Computed values

| Compound | Symmetry | System | Method | Remark | Result | measured |
|---|---|---|---|---|---|---|
| amorphous In-Ga-Zn oxide (In:Ga:Zn = 3:1:2) | - | O atom (bonded to 2 In and 2 Zn; 2.83 Å from the defect) at an O vacancy holding one H (charge +1; as H on metal; the missing O was bonded to 3 In; nearest metals In at 2.1 Å, In at 2.2 Å, In at 2.6 Å, Zn at 3.3 Å and Zn at 3.5 Å) | HSE06 on r²SCAN geometries | such values missed their lab check; a learned potential made the glass | quadrupole coupling C_Q of ¹⁷O -2.73 MHz | - |
| the reaction WHCp2* → WH(Cp)* + (Cp)* on W(110) | - | - | RPBE//rev-vdW-DF2 | this method puts whole depositions too far uphill | reaction energy (each species adsorbed separately) -0.48 eV | - |
| interstitial H in a stack of orthorhombic Hf0.5Zr0.5O2 between TiN(111) electrodes with 5.6 more O per nm² | - | 5.6 Å from the electrode's outer plane at interface 1, in the orthorhombic Hf0.5Zr0.5O2, 6.3×10¹³ per cm² | DFT-HSE06 | one site in one model; run without spin; only one void was searched; not checked against measurements | formation energy at the electrode's Fermi level (against H2 molecules) -0.08 eV | - |
| Ru | P6$_3$/mmc, #194 | (6-1-50)-oriented surface, vicinal surface without reconstruction, (10-10) terraces ending in two closely spaced planes, edge termination most favoured by PBEsol, whose most undercoordinated atom is 7-coordinate Ru | LDA on rescaled PBEsol geometries | not checked against measurements | work function 5.00 eV | Ru (hcp, P63/mmc): work function 4.8 eV (polycrystal) |
| Ni/Si-terminated NiSi(111) with one Ni atom 0.3 Å below the surface replaced by Si | - | indices refer to a cell with b < a < c | BEEF-vdW on rescaled rev-vdW-DF2 geometries | the same calculation in rev-vdW-DF2 missed its lab check on pure metals | substitution energy (Si taken from solid Si, Ni returned to ferromagnetic solid Ni) 1.18 eV; segregation energy (from the like site 4.0 Å deep, negative if this site is favored) -1.10 eV | - |
| interstitial hydrogen near the interface between amorphous ZrO$_2$ and the underlying amorphous Al$_2$O$_3$ | - | 5.8 Å inside a-ZrO$_2$ from interface 2, coordinated by 1 O (q = +1) or 2 Zr (q = -1) | TASK | one site in one model; the same calculation in HSE06 missed its lab check | transition level above valence band of amorphous ZrO2 (+1/-1) 3.25 eV | - |
| SiPh(OMe)3 adsorbed on β-Si3N4(0001) with 6.0 F and 6.0 NH per nm² | - | non-dissociative adsorption, θ = 0.67 nm⁻² | HSE06-D3//r²SCAN+rVV10 | not checked against measurements | adsorption energy (negative if bound) -0.83 eV | - |
| MoO$_2$Cl$_2$ on GaN(0001) with 75% of top Ga sites capped by NH$_2$ and 25% by NH$_3$ | - | non-dissociative adsorption, θ = 0.95 nm⁻² | r²SCAN+rVV10 | the slab has an unscreened polarization field | net Bader charge on the adsorbate -0.22 e; vacuum level shift on adsorption 1.25 eV | - |